Calculated properties

## Hf2S2SeTe (P3m1), on the lattice of Ti2S2SeTe
r2SCAN+rVV10 results
avg. NN distance r<sub>NN</sub>: 2.593 Å
mean bond length between the Hf site and its 6 nearest neighbours: 2.613 Å